[r2SCAN] Pt1 Sb2 Zr6 (space group P31m), In replacing Sb, 1 in 12: substitution energy E_sub = 1.46 eV
[r2SCAN] Y5S7 (space group C2/m), P substituting for S (site 2 of 4), 1 in 21: substitution energy E_sub = 1.84 eV